Task: estimate the LAK on r2SCAN geometries result for an O atom (bonded to 3 In and 1 Zn; 3.85 Å from the defect) at interstitial H (charge -1; as a hydroxyl; nearest metals In at 2.2 Å, In at 2.5 Å, Zn at 2.5 Å, In at 2.9 Å and Zn at 3.2 Å) in amorphous In-Zn-O with In:Zn = 2:1 (remark: such values missed their lab check; a learned potential made the glass; it may ionize in a larger cell; metals trap two of the electrons, and in HSE06 such forms are almost never as stable as charge +1).
Answer: quadrupole coupling C_Q of ¹⁷O 1.79 MHz

Task: estimate the r2SCAN with semicore states result for an O atom (bonded to 3 In and 1 Zn at 2.09 to 2.18 Å) in In-Ga-Zn oxide (amorphous, 3:2:1 metal atomic ratio) (defect-free, quenched sample 8) (remark: such values missed their lab check; a learned potential made the glass).
Answer: quadrupole coupling C_Q of ¹⁷O 2.39 MHz

Task: estimate the r2SCAN result for an O atom (bonded to 1 In and 2 Ga; 2.58 Å from the defect) at interstitial H (charge -1; as a hydroxyl; nearest metals In at 2.4 Å, Ga at 2.5 Å, Ga at 2.7 Å, In at 2.8 Å and In at 2.8 Å) in In-Ga-Zn oxide (amorphous, 1:4:1 metal atomic ratio) (remark: such values missed their lab check; a learned potential made the glass; metals trap two of the electrons, and in HSE06 such forms are almost never as stable as charge +1; includes a lasting rearrangement of the glass).
Answer: quadrupole coupling C_Q of ¹⁷O 5.53 MHz and field-gradient asymmetry η 0.41

Q: What does LAK on r2SCAN geometries give for an O atom (bonded to 1 Ga and 3 Zn; 2.88 Å from the defect) at an O vacancy with one H 2.6 Å away (charge -1; as H on metal; the missing O was bonded to 1 Ga and 3 Zn; the metals nearest to the vacant site are Ga at 1.5 Å, Zn at 1.7 Å, Zn at 1.8 Å, Zn at 3.0 Å and Ga at 3.3 Å) in In-Ga-Zn oxide (amorphous, 1:3:2 metal atomic ratio) (remark: such values missed their lab check; a learned potential made the glass; metals trap two of the electrons, and in HSE06 such forms are almost never as stable as charge +1)?
A: The quadrupole coupling C_Q of ¹⁷O is 3.71 MHz.